r2SCAN meta-GGA run on Ni₂CuZn [P4/mmm] (remark: the magnetic order is undecided) finished: largest atomic moment = 0.48 μB, magnetisation = 0.17 T, size of the spin polarisation at Fermi level = 61 %, lead of parallel spins over the best other order = 2 meV per magnetic atom
r2SCAN meta-GGA run on Nb12N13 [I-4m2] finished: density = 8.03 g/cm³, energy above competing phases = 34 meV/atom, cohesive energy = 6.86 eV/atom, states at Fermi level = 0.19 per eV per atom
r2SCAN meta-GGA run on Ba₂Pd₃Ag₈Cd₆ [R3̄m], (101̄1) facet finished: surface energy = 0.72 J/m²
HSE06 hybrid DFT run on Bi₂TeS₂ [P321] finished: calculated least direct gap = 1.36 eV
r2SCAN meta-GGA run on Mo₅N₉ [P6̄m2] finished: energy of formation = -0.41 eV per atom
r2SCAN+D4 run on As₄S₄ [C2/c] finished: energy of a vacancy of S in a face = 0.90 eV
r2SCAN meta-GGA run on AcW₄Mo₂N₉ [Amm2], He interstitial (Heᵢ) finished: binding energy of one added He atom = -0.32 eV, volume that one added He atom takes up = 1.1 Å³, change of the cell's net moment with one He atom added = 0.00 μB
r2SCAN+rVV10 run on TlAlF6 [R-3], (01-12) surface (remark: about 0.8 eV less on a face of like energy) finished: semilocal ionisation energy = 10.76 eV, semilocal electron affinity = 6.82 eV
r2SCAN meta-GGA run on Y3InAs2Te2 [R3m] finished: share of the equilibrium shape on its main form of face = 81 %, flatness of the equilibrium shape = 8.67, elongation of the equilibrium shape = 1
r2SCAN meta-GGA run on inverse perovskite La₃SnN, (211) facet finished: work function = 2.40 eV
r2SCAN meta-GGA run on Sr3HfGe2O9 [P-3m1] finished: shear modulus = 120 GPa, Young's modulus = 295 GPa
r2SCAN meta-GGA run on NaSr5Mn6O18 [Cmc21], neutral O vacancy finished: change of the net moment by a vacancy = -1.03 μB